The band of the O-H stretch of weakly hydrogen-bonded OH bonded to Si (the higher in wavenumber of 2 such; 2 modes per cell) at the reacting site before the step O-H* + Mo(NMe2)4 → O-Mo(NMe2)3* + HNMe2 on (101)-oriented alpha-cristobalite SiO2 with 4.9 Q3 Si-OH surface sites per nm² (1.6 nm² cell) was studied in r²SCAN+rVV10 (remark: not checked against measurements), where its I_IR per cell (E ⊥ surface) equals 7.8 km/mol.